According to MACE-MPA-0+D3(BJ) (machine-learned potential), Zr3S2Se4 (P3m1) has a bulk modulus of 35 GPa. At the PET-OMat-S (machine-learned potential) level, CuSc6P2 (P-62m) shows a bulk modulus of 83 GPa. At the HISS level, Sc4Sb3Se (Cmmm) shows a bulk modulus of 77 GPa. According to SevenNet-l3i5 (machine-learned potential), NiRb2Br5 (I4mm) has a bulk modulus of 11 GPa. At the SevenNet-l3i5 (machine-learned potential) level, GaAl6P4As3 (R3m) shows a bulk modulus of 76 GPa. According to rigid-ion Morse (force field), Zn2Mg4GeO8 (I4/mmm) has a bulk modulus of 151 GPa. According to HSE06, Zr3TaC (Pm-3m) has a bulk modulus of 157 GPa. According to PBEsol, HfNb3C2P2 (P3m1) has a bulk modulus of 231 GPa.